First-principles data

Formula & Symmetry & Theory & Remark & Pugh ratio (K/G) & P-wave velocity V$_{P}$ [km/s] & Sound velocity v$_{T}$ (shear mode) [km/s] & Average sound velocity [km/s] & Debye characteristic temperature [K] & κ$_{min}$ [W/mK] \\
\hline
monazite CePO$_{4}$ & - & r2SCAN+U & - & 2.15 & 6.11 & 3.27 & 3.66 & 468 & 1.3 \\
NbNiPd$_{2}$ & #59 & r2SCAN & metallic, and in good metals electrons carry most of the heat & 2.99 & 5.42 & 2.61 & 2.93 & 360 & 1.0 \\